First-principles data

Ge(100)-p(2×2) (clean, buckled dimers), surface Ge atom (bonded to 3 Ge, and to N of the adsorbate; 0.4 Å below the adsorbate-free surface's top heavy atom) beside the adsorbed product of the step Ta(NMe2)5 → Ta(NMe2)4* + NMe2*, coverage 0.78 per nm² by r2SCAN ΔSCF on r2SCAN+rVV10 geometries (remark: its lab check passed, but had no case like this; a 3p hole stands in for the 3d one; the product may have lower forms) → binding energy Eb of the germanium 3d5/2 level with respect to the vacuum level of the surface without adsorbates (calibrated to one measured line) 34.01 eV, XPS chemical shift of Ge 3d5/2 from the substrate component 0.21 eV, Ge 3d5/2 CLS in the initial-state approximation, relative to the substrate peak 0.04 eV, Ge 3d5/2 core-level shift from the substrate line (final-state part only) 0.17 eV